Within GLLB-SC, rutile GeO2 (P42/mnm) is found to have a direction-averaged hole mass mh (harmonic mean) of 1.484 m_e. Br3Na2Tl (Immm) was studied in PBEsol, where its direction-averaged hole mass mh (harmonic mean) equals 0.640 m_e, its isotropic shear modulus μ (Hill approximation) equals 9.33 GPa, its Hill-averaged Young's modulus equals 24.34 GPa, its VRH Poisson's ratio equals 0.305 and its vL (polycrystal) equals 2.689 km s⁻¹. Within HSE06+D3, S (sulphur) (Cmcm) (under 1.5 GPa pressure) (remark: doubtful) is found to have a direction-averaged hole mass mh (harmonic mean) of 0.695 m_e. Within PBEsol, Na4CdAs2 (R-3m) (+1.2% biaxial strain in the (0001) plane) is found to have a direction-averaged hole mass mh (harmonic mean) of 0.611 m_e, a total energy per atom referenced to zero strain of 1.216 meV/atom and a mean in-plane stress σ∥ (positive = tensile) of 0.565 GPa.